Task: estimate the DFT-LDA result for MgCdIn4O8 (F-43m).
Answer: formation energy referenced to the Fd-3m phases of CdIn2O4 and MgIn2O4 7.205 meV per atom